{"formula": "interstitial C near the interface between nitrided SiO2 and the polar faces of 4H-SiC", "case": "5.5 Å into the amorphous SiO2 from interface 1, the Si face, (0001), of 4H-SiC against nitrided SiO2, bonded to 1 O + 1 Si at charge +2, bonded to 1 O + 2 Si at charge -1", "xc": "r2SCAN", "remark": "one site in one model; includes a wider rearrangement of the stack; the same calculation in HSE06 missed its lab check", "transition level above valence band of 4H-SiC (+2/0) [eV]": 0.08}